DFT results

We ran DFT-HSE06 on the (Zn_Si–In_Si) defect complex in Si (charge 0, spin 1/2, about Cs symmetry, nucleus: Si with 3 Si at 2.32 to 2.36 Å and 1 In at 2.54 Å, 4.56 Å from the atom with the most spin, mean of 2 alike) (remark: the cell is far too small for this state) and found that its local spin population from Voronoi analysis is 0.043 electrons, its atomic s spin population ρ_s (PAW sphere) is 0.001 electrons, its l = 1 component of the spin population in the atom's PAW sphere is 0.019 electrons and its d contribution to the site's PAW-sphere spin magnetisation is 0.001 electrons.
When the (H_i–B_Si) defect complex in α-quartz O2Si (P3221, #154) (charge +1, spin 1/2, about C1 symmetry, nucleus: Si with 4 O at 1.59 to 1.71 Å, 1.71 Å from the atom with the most spin) is calculated with r2SCAN on HSE06 geometries (remark: HSE06, which gave the structure, may spread the hole too far), the local spin population from Voronoi analysis is -0.009 electrons.
When the (C_i–P_Si) defect complex in 4H-CSi (4H polytype, charge 0, spin 1/2, on the hexagonal site of Si, about Cs symmetry, nucleus: Si with 5 C at 1.86 to 2.21 Å, 2.21 Å from the atom with the most spin, mean of 2 alike) is calculated with r2SCAN on HSE06 geometries, the local spin population from Voronoi analysis is 0.031 electrons.
We ran PBEsol on HSE06 geometries on a F_O center in m-HfO2 (charge 0, spin 1/2, on the O site with 3 Hf at a mean 2.08 Å, about C1 symmetry, nucleus: Hf with 6 O at 2.07 to 2.27 Å and 1 F at 2.21 Å, with the most spin) and found that its local spin population from Voronoi analysis is 0.221 electrons.
When an As_Si center in β-N4Si3 (charge 0, spin 1/2, about Cs symmetry, nucleus: Si with 4 N at 1.68 to 1.73 Å, 3.02 Å from the atom with the most spin, mean of 2 alike) is calculated with DD-PBE0 on HSE06 geometries (remark: this charge is never the stable one), the local spin population from Voronoi analysis is 0.023 electrons.